DFT results

1. the gas-phase abstraction Ga(CH3)3 + Cl → Ga(CH2)(CH3)2 + HCl: PBE0-D3(BJ)//ωB97X-D3(BJ) (remark: the same calculation in ωB97M-V missed its lab check on activation energies; the saddle lies below the separated products) enthalpy barrier at 298 K with respect to the free reactants on the doublet potential energy surface -46.1 kJ mol⁻¹
2. the gas-phase abstraction SiHCl3 + Cl → SiCl3 + HCl: CCSD(T)//ωB97X-D3(BJ) (remark: the same calculation in ωB97M-V missed its lab check on activation energies) enthalpy barrier at 298 K with respect to the free reactants on the doublet potential energy surface -0.7 kJ mol⁻¹
3. gas-phase protolysis WH2Cp2 + HI → WHCp2I + H2: ωB97M-V//ωB97X-D3(BJ) (remark: this method missed its lab check on activation energies) activation enthalpy at 298 K relative to the separated reactants on the singlet surface 84.4 kJ mol⁻¹
4. gas-phase reaction Ti(NMe2)3(OEt) → TiH(NMe2)3 + MeCHO: CCSD(T)//PBE0-D3(BJ) (remark: not checked against measurements; the saddle lies below the separated products) ΔH^‡(298 K), single step 223.4 kJ mol⁻¹
5. gas-phase reaction TiH(OtBu)3 → Ti(OtBu)2 + tBuOH: ωB97M-V//PBE0-D3(BJ) (remark: not checked against measurements; the saddle lies below the separated products; the program warned about an electronic state; the products need a change of spin) ΔH^‡(298 K), single step 232.2 kJ mol⁻¹, ΔG^‡ for one step at 298 K, 1 bar 226 kJ mol⁻¹, ΔG^‡ for one step at 500 K, 1 bar 221 kJ mol⁻¹, ΔG^‡ for one step at 700 K, 1 bar 218 kJ mol⁻¹
6. the gas-phase addition MoO2I2 + H2O → MoO(OH)2I2: ωB97M-V//ωB97X-D3(BJ) (remark: not checked against measurements) activation enthalpy at 298 K relative to the separated reactants on the singlet surface 76.3 kJ mol⁻¹
7. the gas-phase reaction Rh(iPr-amd)(chd) + NH3 → Rh(NH2)(chd) + HiPr-amd, chd: 1,3-cyclohexadiene, iPr-amd: N,N'-diisopropylacetamidinato: r²SCAN-D4//PBE0-D3(BJ) (remark: not checked against measurements; the saddle lies below the separated products; the barrier from the reactants' complex may be much higher) one-step enthalpic barrier at 298 K, measured from the isolated reactants -2.3 kJ mol⁻¹
8. the gas-phase reaction Rh(iPr-amd)(chd) + H2 → RhH(chd) + HiPr-amd, chd: 1,3-cyclohexadiene, iPr-amd: N,N'-diisopropylacetamidinato: PBE0-D3(BJ) (remark: not checked against measurements; the saddle lies below the separated products; oxidative addition wasn't searched) one-step enthalpic barrier at 298 K, measured from the isolated reactants 42.4 kJ mol⁻¹, ΔS‡ (298 K, 1 bar), one step, relative to separated reactants -134 J/(mol K)
9. gas-phase abstraction Ru(dmpd)2 + OH → Ru(CH3C(CH2)CHC(CH2)CH2)(dmpd) + H2O, dmpd: 2,4-dimethylpentadienyl: ωB97M-V//ωB97X-D3(BJ) (remark: this method missed its lab check on activation energies) enthalpy barrier at 298 K with respect to the free reactants on the doublet potential energy surface -23.6 kJ mol⁻¹
10. gas-phase reaction SiCl3(OiPr) → SiCl3(OH) + propene: PBE0-D3(BJ) (remark: not checked against measurements) ΔH^‡(298 K), single step 215.7 kJ mol⁻¹, entropy of activation at 298 K and 1 bar (one step) 11 J/(mol K)
11. gas-phase reaction TaMe5 + NH3 → TaMe4(NH2) + CH4: PBE0-D3(BJ) (remark: not checked against measurements; the barrier from the reactants' complex may be much higher) one-step enthalpic barrier at 298 K, measured from the isolated reactants 29.5 kJ mol⁻¹, ΔS‡ (298 K, 1 bar), one step, relative to separated reactants -162 J/(mol K)
12. gas-phase reaction Ge2H6 + NH3 → GeH2(GeH3)(NH2) + H2: ωB97M-V//PBE0-D3(BJ) (remark: not checked against measurements; the barrier from the reactants' complex may be much higher) one-step enthalpic barrier at 298 K, measured from the isolated reactants 200.1 kJ mol⁻¹, Δ‡G (one step, 298 K, 1 bar, from separated reactants) 240 kJ mol⁻¹, Δ‡G (one step, 500 K, 1 bar, from separated reactants) 267 kJ mol⁻¹, Δ‡G (one step, 700 K, 1 bar, from separated reactants) 294 kJ mol⁻¹
13. gas-phase reaction MoO2(iPr-amd)2 + NH3 → MoO2(NH2)(iPr-amd) + HiPr-amd, iPr-amd: N,N'-diisopropylacetamidinato: ωB97M-V//PBE0-D3(BJ) (remark: not checked against measurements; the barrier from the reactants' complex may be much higher) one-step enthalpic barrier at 298 K, measured from the isolated reactants 72.6 kJ mol⁻¹, Δ‡G (one step, 298 K, 1 bar, from separated reactants) 127 kJ mol⁻¹, Δ‡G (one step, 500 K, 1 bar, from separated reactants) 162 kJ mol⁻¹, Δ‡G (one step, 700 K, 1 bar, from separated reactants) 196 kJ mol⁻¹
14. gas-phase ligand exchange SiCl4 + Al(N(CH3)2)3 → SiCl3N(CH3)2 + Al(N(CH3)2)2Cl: PW6B95-D3(BJ)//ωB97X-D3(BJ) (remark: not checked against measurements) activation enthalpy at 298 K relative to the separated reactants on the singlet surface 3.8 kJ mol⁻¹
15. protolytic elimination of HCl from MoCl5 + N2H4 to form Mo(NH2NH)Cl4 in the gas phase: PW6B95-D3(BJ)//ωB97X-D3(BJ) (remark: the same calculation in ωB97M-V missed its lab check on activation energies) enthalpy barrier at 298 K with respect to the free reactants on the doublet potential energy surface -31.3 kJ mol⁻¹
16. gas-phase abstraction Rh(EtCp)(chd) + H → Rh(cyclo[C(CH2CH2)CHCHCHCH])(chd) + H2, chd: 1,3-cyclohexadiene: r²SCAN-D4//ωB97X-D3(BJ) (remark: the same calculation in ωB97M-V missed its lab check on activation energies) enthalpy barrier at 298 K with respect to the free reactants on the doublet potential energy surface 8.3 kJ mol⁻¹
17. gas-phase abstraction from TaI5 by CH3 to form TaI4 and CH3I: PW6B95-D3(BJ)//ωB97X-D3(BJ) (remark: the same calculation in ωB97M-V missed its lab check on activation energies; strong spin-orbit coupling is left out) enthalpy barrier at 298 K with respect to the free reactants on the doublet potential energy surface -3.3 kJ mol⁻¹
18. gas-phase addition reaction of WO2Cl2 with H2 giving WH(O)(OH)Cl2: ωB97M-V//ωB97X-D3(BJ) (remark: not checked against measurements) activation enthalpy at 298 K relative to the separated reactants on the singlet surface 152.7 kJ mol⁻¹
19. gas-phase abstraction Rh(cod)Cp + OH → Rh(cyclo[CH2CH2CHCHCH2CHCHCH])Cp + H2O, cod: 1,5-cyclooctadiene: PW6B95-D3(BJ)//ωB97X-D3(BJ) (remark: the same calculation in ωB97M-V missed its lab check on activation energies) enthalpy barrier at 298 K with respect to the free reactants on the doublet potential energy surface -6.9 kJ mol⁻¹
20. gas-phase abstraction Si(CH3)3(N(CH3)2) + CH3 → Si(CH3)3(N(CH2)(CH3)) + CH4: ωB97M-V//ωB97X-D3(BJ) (remark: this method missed its lab check on activation energies) enthalpy barrier at 298 K with respect to the free reactants on the doublet potential energy surface 33.4 kJ mol⁻¹
21. the gas-phase reaction MoCp2H2 + NH3 → MoCpH2(NH2) + CpH: PBE0-D3(BJ) (remark: not checked against measurements; the saddle lies below the separated products; the barrier from the reactants' complex may be much higher) one-step enthalpic barrier at 298 K, measured from the isolated reactants 194.3 kJ mol⁻¹, ΔS‡ (298 K, 1 bar), one step, relative to separated reactants -151 J/(mol K)
22. the gas-phase oxidative addition IrCl(CO)2 + SiH2Cl2 → Ir(SiH2Cl)Cl2(CO)2: PW6B95-D3(BJ)//ωB97X-D3(BJ) (remark: the same calculation in ωB97M-V missed its lab check on activation energies) activation enthalpy at 298 K relative to the separated reactants on the singlet surface -38.1 kJ mol⁻¹
23. gas-phase oxidative addition of H2O to Ru(CO)3 to form RuH(OH)(CO)3: PBE0-D3(BJ)//ωB97X-D3(BJ) (remark: the same calculation in ωB97M-V missed its lab check on activation energies) activation enthalpy at 298 K relative to the separated reactants on the singlet surface -6.9 kJ mol⁻¹
24. gas-phase reaction SiMe(OMe)3 + NH3 → Si(NH2)(OMe)3 + CH4: ωB97M(2)//PBE0-D3(BJ) (remark: not checked against measurements; the barrier from the reactants' complex may be much higher) one-step enthalpic barrier at 298 K, measured from the isolated reactants 211.7 kJ mol⁻¹